Calculated properties

Calculations on substitutional Ga on the Si site in Co2HfSi2 in I4/mmm (site fraction 1/10) with HSE06 hybrid DFT yield a density of states within about 0.4 eV of the Fermi level of 0.287 states/eV per atom. With OFR2, we obtain for Cd9Se3Te5S in P31m (intermediate defect pair) (remark: doubtful: it includes the strain energy of another functional's geometry) an interaction energy of the pair (negative for attraction) of -0.016 eV. With WC, we obtain for In2GaPSb2 in P3m1 (remark: doubtful: it includes the strain energy of another functional's geometry) an energy of formation of -0.09 eV per atom. With r2SCAN meta-GGA, we obtain for substitutional Fe on the Ni site in L12 Ni3Al (site fraction 1/24) a density of states within about 0.4 eV of the Fermi level of 0.573 states/eV per atom, a spin polarisation near the Fermi level of -49.99 %, a net spin moment of the cell of 9.598 μB and a largest spin moment on one atom of 2.991 μB. Calculations on substitutional Hf on the Mo site (site 2 of 3) in Nb9Mo7 in Pm-3m (site fraction 1/14) with r2SCAN meta-GGA yield a lattice constant a of 6.476 Å, a mean distance from the doped site to its 8 nearest neighbours of 2.866 Å and a change in volume per atom of 0.988 %. With r2SCAN+D3(BJ), we obtain for Ir substituting for Se in beta-InSe in P63/mmc (1 in 16) (remark: doubtful) a substitution energy of 4.20 eV. Calculations on a neutral Si-site vacancy (site 2 of 5) in Si5C7 in Pmm2 (48 atoms per supercell) with r2SCAN-L yield a density of states within about 0.4 eV of the Fermi level of 0.014 states/eV per atom. With mBEEF, we obtain for the Sr3SeTe2(001) surface in Immm (20.6 Å slab) an ionization potential of 4.68 eV.